Computed values

Al₈N₂P₄SbAs (Fmm2), +3% uniaxial strain along [001] | r2SCAN meta-GGA | calculated band gap 0.2 eV